DFT results

* Rh replacing one Ni atom at a depth of 0.7 Å in Ni-terminated δ-Ni2Si(100), axes chosen so that b < a < c: BEEF-vdW on rescaled rev-vdW-DF2 geometries (remark: the same calculation in rev-vdW-DF2 missed its lab check on pure metals) segregation energy (from the like site 3.8 Å deep, negative if this site is favored) 0.01 eV
* zinc-blende GeSi in F-43m, Fe_{Si} defect, an ordered alloy, charge -2, spin 2, about Td symmetry, nucleus: Ge with 4 Si at 2.40 Å, 8.21 Å from the atom with the most spin, mean of 24 alike: DD-PBE0 on HSE06 geometries (remark: the isotropic part lacks core polarization) isotropic ⁷³Ge hyperfine coupling a 0.95 MHz, axial ⁷³Ge hyperfine coupling b (A∥ = a + 2b) -0.01 MHz